crystal & space group & system & method & remark & result \\
\hline
rhombohedral ScSbSe$_{3}$ & R3m, no. 160 & - & r2SCAN+rVV10 and r2SCAN & - & elastic constant (C11) 94.0 GPa; elastic constant (C12) 29.0 GPa; elastic constant (C13) 16.7 GPa; elastic constant (C33) 49.1 GPa; elastic constant (C44) 17.1 GPa; elastic constant (C14) -6.1 GPa \\
Ni3Sn4 & C2/m & - & PBEsol + SOC & - & highest phonon energy 31 meV \\
CaPbO3 & Pnma & - & r2SCAN + SOC & The undoped crystal's own electrons and holes change the coefficient by 10 μV/K or more up to 10¹⁸ per cm³ at 900 K, and the second set's often at heavier doping and lower temperature too. Those values hang on the gap, and on giving electrons and holes the same relaxation time. r2SCAN usually makes a gap too narrow. HSE06 gives these bands a gap of 1.70 eV & undoped conductivity over relaxation time (a, 900 K) 0.0064 ×10¹⁸ per Ω m s; undoped conductivity over relaxation time (b, 900 K) 0.0064 ×10¹⁸ per Ω m s; undoped conductivity over relaxation time (c, 900 K) 0.0050 ×10¹⁸ per Ω m s \\
cubic Bi$_{2}$MnS$_{4}$ & Fd$\bar{3}$m, no. 227 & - & r2SCAN+rVV10 & - & rms displacement along one axis at 0 K (Bi) 0.039 Å; rms displacement along one axis at 0 K (Mn) 0.050 Å; rms displacement along one axis at 0 K (S) 0.056 Å \\
AsPO4 & Pnma & electrons & r2SCAN + SOC & - & highest power factor over relaxation time (300 K) 17 ×10¹⁰ W/(m K² s); highest power factor over relaxation time (600 K) 36 ×10¹⁰ W/(m K² s); highest power factor over relaxation time (900 K) 45 ×10¹⁰ W/(m K² s) \\
monoclinic CaFeF$_{5}$ & P2$_{1}$/c, no. 14 & calculated at 300 K & r2SCAN+U & - & median free path (heat carriers) 6.1 nm; median speed (heat carriers) 2.2 km/s; median lifetime (heat carriers) 2.6 ps \\
tetragonal InGeSbO$_{6}$ & P4$_{2}$nm, no. 102 & - & r²SCAN & - & rms displacement at 298 K (O, c) 0.062 Å; rms displacement at 298 K (O, perpendicular to c) 0.077 Å \\
SnGeSi2 & I-42d & - & r²SCAN & - & static permittivity 14.3 \\